First-principles data

Crystal & Space group & Theory & Remark & Bulk/shear modulus ratio & Speed of longitudinal sound waves [km s⁻¹] & Transverse speed of sound [km s⁻¹] & Average acoustic velocity [km s⁻¹] & θ_Debye [K] & Lower limit of lattice thermal conductivity [W/(m K)] \\
\hline
ScRu2Ga & P4/mmm & DFT (r2SCAN) & metallic, and in good metals electrons carry most of the heat & 2.25 & 5.68 & 3.00 & 3.35 & 405 & 1.1 \\
TaNbAuC & R3m & DFT (r2SCAN) & metallic, and in good metals electrons carry most of the heat & 2.85 & 4.83 & 2.36 & 2.65 & 321 & 0.88 \\